compound	system	method	remark	initial-state Ga 1s binding-energy shift (relative to its element's mean in the defect-free film) [eV]	initial-state Ga 1s binding-energy shift (relative to the same atom without the defect) [eV]
amorphous InGaZnO4 of low density (4.75 g/cm³)	Ga atom (neighbours O at 1.83, 1.89 and 1.90 Å; H at 1.55 Å; nearest metal Zn at 3.06 Å; 1.55 Å from the defect) at interstitial H (charge -1; as H on metal; nearest metals Ga at 1.6 Å, In at 2.9 Å, Zn at 2.9 Å, In at 3.1 Å and Zn at 3.1 Å)	r2SCAN	not checked against measurements; a learned potential made the glass; the structure isn't a minimum in HSE06; usually not the lowest form at this charge; includes a lasting rearrangement of the glass; without the cell's charged background, about 0.2 eV higher per unit of positive charge; with the core hole its sign may differ	-0.09	-0.15